[DFT-PBE] tetragonal V9Ni2P4 in P4/mbm, no. 127: net magnetic moment μ = 0.00 μB per atom
[DFT (LDA)] NaCl-type barium monotelluride, +3.6% uniaxial strain along [001]: elastic strain energy = 11.54 meV per atom, σ (uniaxial, tension positive) = 2.470 GPa
[GW (G0W0@PBE)] tetragonal Sc2GaAlN4 in P4/mmm, no. 123: calculated band gap = 1.04 eV
[DFT-PBE] orthorhombic CrCoSi in Pnma, no. 62: largest on-site spin moment = 2.250 μ_B
[PET-MAD-S 1.6+D3(BJ) (machine-learned potential)] trigonal PbMgSe2 in P3m1, no. 156 (remark: without LO-TO splitting): maximum zone-center phonon frequency (no LO-TO splitting) = 281 1/cm
[HSE06@PBE] monoclinic InGa3Al2N6 in Pm, no. 6, +1% uniaxial strain along [010]: calculated band gap = 2.70 eV
[SevenNet-0 (machine-learned potential)] cubic NbTaMo2 in Fm-3m, no. 225, -3% biaxial strain in the (001) plane, other dimensions held: elastic strain energy = 50.15 meV per atom, direction-averaged in-plane stress σip (positive for tension) = -16.94 GPa
[PET-MAD-S 1.6 (machine-learned potential)] monoclinic Sn5Ge3Pb2 in Cm, no. 8: G_VRH = 19.68 GPa, Young's modulus E in the Hill approximation = 51.30 GPa, VRH Poisson's ratio = 0.304, longitudinal sound velocity vl (polycrystalline) = 3.350 km/s, polycrystalline shear wave velocity = 1.779 km/s, ΘD (elastic) = 185.0 K
[DFT (LDA)] tetragonal BaHfZn2 in P4/mmm, no. 123, -2% uniaxial strain along [110]: electronic density of states near the Fermi level (within about 0.2 eV) = 0.620 states/eV per atom, avg. Fermi velocity vF = 4.126 10⁵ m/s
[DFT-PBE] zinc-blende gallium monophosphide in F-43m, no. 216, +1.2% biaxial strain in the (001) plane: static dielectric constant κ = 13.2; vs experiment: unstrained GaP (zincblende, F-43m): static permittivity 11.1 (298 K)
[DFT-PBEsol] monoclinic Nb2MoVO8 in Pm, no. 6, +2% uniaxial strain along [100]: a-axis length = 4.892 Å, unit cell dimension b = 2.860 Å, unit-cell parameter c = 9.470 Å, crystal density = 5.774 g/cc, mean NN distance = 1.971 Å, minimum distance from Nb to its nearest neighbors = 1.950 Å
[rSCAN] PbAl2ZrO6 in R32: calculated direct band gap = 3.077 eV